First-principles data

With r2SCAN, we obtain for Pt2Pd5Fe5 (C2/m, no. 12) a μ0M of 1.25 T and a Fermi-level spin polarization of -56 %.
With r2SCAN, we obtain for ZrTb3Li3S8 (R-3m, no. 166) a density-of-states mass of conduction electrons of 0.63 m₀, an effective density of states in the conduction band at 300 K of 1.3e+19 cm⁻³, an energy separation between the two lowest conduction bands of 0.12 eV, a mh* of 1.1 m₀, a density-of-states mass md* for holes of 3.2 m₀ and a VB effective density of states at 300 K of 1.4e+20 cm⁻³.
With r2SCAN, we obtain for IrSi64 (R-3m, no. 166) (remark: metallic, and in good metals electrons carry most of the heat) a B/G of 1.62, a longitudinal speed of sound of 8.35 km s⁻¹, a sound velocity vT (shear mode) of 4.86 km s⁻¹, an average speed of sound of 5.39 km s⁻¹, a Debye characteristic temperature of 591 K and a minimum phonon thermal conductivity of 1.4 W m⁻¹ K⁻¹.
With r²SCAN+rVV10, we obtain for Tl2CuCl2F2 (Cmce) a density-of-states mass of conduction electrons of 15 m₀, an effective density of states in the conduction band at 300 K of 1.4e+21 cm⁻³, a CB1–CB2 separation within the CBM spin channel of 0.00 eV, a mh* of 0.87 m₀, a density-of-states mass md* for holes of 1.5 m₀ and a VB effective density of states at 300 K of 4.4e+19 cm⁻³.
Calculations on Hf5B6 (Cmmm, no. 65) with r2SCAN yield a compression modulus of 215 GPa.
Calculations on Co5Zn3 (Cmmm) with r2SCAN yield a reflectance (λ = 450 nm) of 57 %, a reflectance (λ = 550 nm) of 62 %, a reflectance (λ = 633 nm) of 65 % and a reflectance (λ = 650 nm) of 65 %.
With r²SCAN+rVV10 shifted to the HSE06 gap, we obtain for C8H8N6O3 (P-1, no. 2) a photon energy hν at the 1 per micron onset of direct absorption of 3.58 eV, a calculated absorption edge offset above Eg of 0.11 eV, a photon energy hν at the 10 per micron onset of direct absorption of 3.60 eV, a direct absorption coefficient at 589 nm of 0.00 per μm and an ideal PCE at 0.5 μm absorber thickness (direct transitions only) of 0.9 %.
Calculations on BiSrBaF2 (I4mm, no. 107) with r²SCAN+rVV10 yield a calculated VBM–CBM gap of 0.00 eV.